LuIn3O6 (Cm) | GGA-PBE | ⟨dNN⟩ (Lu site, 4-fold coordination) 2.199 angstrom
LuAlGa2O6 (Cm) | r²SCAN | ⟨dNN⟩ (Lu site, 4-fold coordination) 2.187 angstrom